1. V3FeCoPd2Zn (P4mm): r²SCAN ΔHf -0.22 eV per atom
2. GeIrO3 (P-31m, #162): r²SCAN ΔHf -0.96 eV per atom
3. Ga3Br5 (C2/m, #12): r2SCAN+rVV10 ΔHf -0.77 eV per atom
4. PdTaBO6 (Pna21, #33): r²SCAN ΔHf -1.86 eV per atom
5. CaTh2Sc (P4/mmm, #123): r²SCAN ΔHf 0.14 eV per atom
6. AgMn2InTe4 (I-42m, #121): r2SCAN+rVV10 ΔHf -0.43 eV per atom
7. Zn3GaN3 (P21/c, #14): r²SCAN ΔHf -0.18 eV per atom
8. Hf2SiO6 (P2/c, #13): r²SCAN ΔHf -3.54 eV per atom
9. GaTiSbO6 (P212121): r2SCAN+rVV10 ΔHf -2.37 eV per atom
10. Ni3SnTe4 (P-3m1, #164): r2SCAN+rVV10 ΔHf -0.27 eV per atom
11. BaBiSnF7 (P-1): r2SCAN+rVV10 ΔHf -3.10 eV per atom
12. YReNSeF2 (P-1, #2): r2SCAN+rVV10 ΔHf -2.31 eV per atom